Calculated properties

Within r²SCAN+rVV10 shifted to the HSE06 gap, NpCaLi₂Te₄ (space group P2/m) is found to have a long-wavelength index of refraction of 2.86, an electronic dielectric constant of 8.21, a n(589 nm) of 2.81, a long-wavelength birefringence of 0.235, a birefringence value (Δn) at λ = 589 nm of 0.117 and a lowest photon energy with direct absorption coefficient α_dir ≥ 1 μm⁻¹ of 1.44 eV. Within r²SCAN shifted to the HSE06 gap, PtSrO₃ (space group Pnma) is found to have a long-wavelength index of refraction of 3.07, an electronic dielectric constant of 9.45, a n(589 nm) of 4.00, a long-wavelength birefringence of 0.014, a birefringence value (Δn) at λ = 589 nm of 0.213 and a lowest photon energy with direct absorption coefficient α_dir ≥ 1 μm⁻¹ of 1.83 eV.